Simulation summary

Compound; Symmetry; System; Functional; Remark; Substitution energy [eV]
Hf₄Pt₃Au; Pm; Ni_Au, 1-in-4 replacement; hybrid DFT (HSE06); doubtful: it includes the strain energy of another functional's geometry; 0.18